Computed values

[r2SCAN] H2MnSeO5 (C2/c) (remark: not the ground state): highest spin moment of any atom = 4.364 μB
[r2SCAN+rVV10] Na2CrF4 (P21/c): highest spin moment of any atom = 3.264 μB
[optB86b-vdW] Ti2ZrCoRh2 (I4mm) (remark: doubtful): highest spin moment of any atom = 0.000 μB
[r2SCAN+rVV10] Co3B2O6 (Pnnm) (remark: not the ground state): highest spin moment of any atom = 2.665 μB
[r2SCAN+rVV10] Na16SbSe15 (P3m1): highest spin moment of any atom = 0.278 μB
[PBEsol+U] CmCl3 (P63/m), (10-10) surface, 19.1 Å film: highest spin moment of any atom = 6.762 μB
[PBEsol] Li3VF6 (C2/c): highest spin moment of any atom = 1.597 μB
[r2SCAN] VIn2AlO6 (R3): highest spin moment of any atom = 1.638 μB